First-principles data

Ta₃CN₂ (Imm2, #44), (010) face, 9.0 Å film by DFT (PBEsol) => work function 4.68 eV
YScIn₂N₄ (C2/m, #12), (010) face, 8.4 Å film by DFT (PBE) (remark: doubtful) => work function 3.85 eV